Calculations on a shorted capacitor of polar (Pca21) ZrO2 (001) between Mo(110) electrodes (8 cation planes thick, bcc Mo strained to fit the film, abrupt single-domain model, polarization counted from cubic fluorite, with 1/2 H added for each outermost cation at its top interface, polarized toward the top interface) with TASK on r²SCAN+rVV10 geometries (remark: not checked against measurements) yield an electric field across the film thickness (negative when opposing the polarisation) of -0.7 MV/cm.
Calculations on a shorted capacitor of wurtzite Al0.67Sc0.33N (0001) on Pt(111) and under W(110) (8 cation planes thick, ordered alloy with zigzag chains of the rarer cation, fcc Pt and bcc W strained to fit the film, abrupt single-domain model, polarized away from the top interface) with r²SCAN+rVV10 (remark: not checked against measurements; an electrode reconstructed) yield an electric field across the film thickness (negative when opposing the polarisation) of 6.9 MV/cm.